First-principles data

| formula | symmetry | method | remark | highest Γ-point phonon frequency [cm-1] |
|---|---|---|---|---|
| W3Co2Al3 | P-62m | PET-OMat-S (machine-learned potential) | without LO-TO splitting | 351 |
| Ce2NOCl | P3m1 | SevenNet-l3i5 (machine-learned potential) | without LO-TO splitting | 394 |